Simulation summary

We ran r²SCAN+rVV10 on a gain peak (mostly the antisymmetric deformation of CH3 bonded to N; the lower in wavenumber of 2 such) in the infrared difference spectrum (after less before, reacting groups only, field normal to the surface, 20 cm-1 line width) of the step O-H* + Mo(NMe2)4 → O-Mo(NMe2)3* + HNMe2 on low-cristobalite SiO2(101) (single-silanol coverage: 4.9 nm⁻²) (1.6 nm² cell) (remark: not checked against measurements; the product may have lower forms) and found that its IR intensity gained per cell (single-line equivalent at equal height) is 14 km/mol.
We ran r²SCAN+rVV10 on a gain peak (mostly the symmetric C-H stretch of CH3 bonded to O) in the infrared difference spectrum (after less before, reacting groups only, field normal to the surface, 20 cm-1 line width) of the step MeOH → OMe* + H* (MeOH dissociates at a bond to H) on Ru(0001) covered by a quarter monolayer of hcp-hollow O in a (2×2) structure (1.0 nm² cell) (remark: not checked against measurements; the product may have lower forms) and found that its IR intensity gained per cell (single-line equivalent at equal height) is 18 km/mol.